DFT results

crystal & space group & system & functional & remark & typical nearest-neighbor distance d(Co–Co) [Å] & typical dNN(Co→Si) [Å] & typical nearest-neighbor distance d(Si–Si) [Å] \\
\hline
CoSi2 & Fm-3m & Si randomly substituted for Co, 12.1 per 100 lattice sites, or 36% of the Co sites & DFT (PBEsol) & a cell changed shape, which a film might not allow & 3.76 & 2.27 & 2.45 \\